HSE06 on r2SCAN+rVV10 geometries run on the 180° domain wall on (100) in polar orthorhombic (Pca21) HfO2, with the tetragonal pattern kept and the polar layers shifted by half a cell, strained across the polar axis by 0% along a and -3% along b (remark: not checked against measurements; no true barrier, as the top lies below an end in this method) finished: barrier for the whole wall to move one step (with oxygen staying in its cation tetrahedron) = -4.3 mJ/m²